Calculated properties

When a Hf–vacancy defect pair (Hf(Al)–V(Al)) in corundum (alumina) (charge -3, spin 1/2, about C1 symmetry, nucleus: Al with 6 O at 1.85 to 2.01 Å, 3.62 Å from the atom with the most spin) is calculated with PBEsol on HSE06 geometries, the quadrupole coupling eQVzz/h of ²⁷Al is -5.52 MHz and the net spin on the atom (in its Voronoi cell) is 0.005 electrons.
When an O–Zr defect pair (O(N)–Zr(Al)) in w-aluminum nitride (charge 0, spin 1, about Cs symmetry, nucleus: Al with 4 N at 1.84 to 1.90 Å, 3.26 Å from the atom with the most spin, mean of 2 alike) is calculated with r2SCAN on HSE06 geometries (remark: the ground state is unsure; the sign means little, as η is near 1), the quadrupole coupling eQVzz/h of ²⁷Al is -2.48 MHz.